PBE0-D4//rev-vdW-DF2 run on gaseous RhC22H38N4 in the saturated vapor over solid Rh2(C11H19N2)4 (C11H19N2 has SMILES CC(C)(C)c1cc(C(C)(C)C)[n-]n1), C2/c phase, molecular solid, 2 formula units in each primitive cell (remark: the same calculation in rev-vdW-DF2 missed its lab check on differences between like compounds; melting and decomposition are ignored; this method overstates metal-organics' vapor pressures, on average over tenfold) finished: mole fraction at the temperature giving a vapor pressure of 1 Torr = 2.6e-13
r²SCAN+rVV10//rev-vdW-DF2 run on gaseous FeC8H28N2Si4 in the saturated vapor over solid Fe2(C4H14NSi2)4 (C4H14NSi2 has SMILES C[SiH](C)[N-][SiH](C)C), molecular crystal, space group P-1, 1 formula unit per primitive cell (remark: the same calculation in rev-vdW-DF2 missed its lab check on differences between like compounds; melting and decomposition are ignored; the crystal's bond lengths may be wrong, to judge by measurements) finished: mole fraction at the temperature giving a vapor pressure of 1 Torr = 0.39
r²SCAN+rVV10//rev-vdW-DF2 run on gaseous In2(mmp)2(Me)4 in the saturated vapor over solid In2(mmp)2(Me)4, P21/c phase, molecular solid, 2 formula units in each primitive cell (remark: the same calculation in rev-vdW-DF2 missed its lab check on differences between like compounds; melting and decomposition are ignored) finished: mole fraction at the temperature giving a vapor pressure of 1 Torr = 1
rev-vdW-DF2 run on gaseous TiC10H24N2O4 in the saturated vapor over solid Ti2(dmae)4(C2H4O2)2 (C2H4O2 has SMILES [O-]CC[O-]), P-1 molecular crystal with 1 formula unit in the primitive unit cell (remark: this method missed its lab check on differences between like compounds; melting and decomposition are ignored; this method overstates metal-organics' vapor pressures, on average over tenfold; this functional's sublimation energies depend on the pseudopotentials) finished: mole fraction at the temperature giving a vapor pressure of 1 Torr = 0.99